HSE06 ΔSCF on r²SCAN geometries gives a palladium dopant on a gallium site (PdGa) in beta-Ga2O3 (charge +1, on the Ga site with 6 O at 1.94 to 2.07 Å, atom: O with 2 Ga at 1.86 to 1.97 Å and 1 Pd at 1.99 Å, 2.0 Å from the defect) (remark: such values missed their lab check) an O 1s binding energy shift with respect to the corresponding site in the pristine bulk of 0.66 eV and an O 1s core-level binding energy shift relative to the average over O sites in the perfect crystal of 0.43 eV.
LAK ΔSCF on r²SCAN geometries gives an O atom (neighbours Ga at 1.88 Å (which has 4 O), Ga at 1.89 Å (4 O), Zn at 1.92 Å (4 O)) in amorphous Ga-Zn mixed oxide with a molar Ga-to-Zn ratio of 1:1 (undefected host, quenched structure no. 6) (remark: not checked against measurements; a learned potential made the glass) an O 1s core-level shift (CLS) from the mean O binding energy in the pristine film of 0.19 eV.